Computed values

Crystal; Symmetry; System; Theory; Result
tungsten digermanide (WGe2); I4/mmm; uniaxial [100] strain of +1.5%, laterally clamped; GGA-PBEsol; "density of states within about 0.2 eV of the Fermi level 0.285 states/eV per atom; mean Fermi velocity 4.507 10⁵ m/s; energy relative to the unstrained cell 3.495 meV/atom; uniaxial stress, positive in tension 4.939 GPa"
HgSnSe; Cmme; 4.5 GPa; r²SCAN; density of states within about 0.2 eV of the Fermi level 0.128 states/eV per atom